With r2SCAN + Landauer transport, we obtain for Mn substituting for Ru at the Σ7 (321)[-111] symmetric tilt grain boundary in CsCl-type RuAl (3.0 solute atoms per nm²) (remark: this method missed its lab check on pure metals' clean boundaries; what a magnetic solute adds depends strongly on the functional; may not be converged) a specific resistance of one spin channel alone (spin up) of 2.21 fΩ m² and a specific resistance of one spin channel alone (spin down) of 3.66 fΩ m².